Task: estimate the HSE06 hybrid DFT result for a palladium substitutional on cadmium (Pd_Cd) in ordered Mg0.75Cd0.25Te (P-43m) (atomically ordered alloy).
Answer: distance from the Pd atom to its nearest neighbour, Te (charge +1) 2.67 Å, displacement of the Pd atom from the lattice site (charge +1) 0.02 Å, distance from the Pd atom to its nearest neighbour, Te (charge -2) 2.69 Å and displacement of the Pd atom from the lattice site (charge -2) 0.02 Å